According to DFT-r2SCAN, a zinc-blende tin carbide(110) slab in F-43m (8.9 Å film, hydrogen-capped) has an ionization energy of 4.64 eV.
At the DFT-PBE level, a CeLaO2Te(100) slab in I4mm (4.1 Å film) shows an ionization energy of 2.33 eV.